First-principles data

## Ir(111) surface with a 1/4 ML (2×2) oxygen overlayer in fcc hollow sites, surface O atom (bonded to Ir, and to B of the adsorbate; 0.8 Å above the adsorbate-free surface's top heavy atom) beside reacted B2H6 (split into B2H4 (on Ir and O) and 2 × H (on Ir)), adsorbate coverage of 0.98 per nm²
r2SCAN+rVV10 results
remark: other products may be lower
bonded O–Ir distance: 2.02 angstrom
O–B(ads) bond length: 1.35 angstrom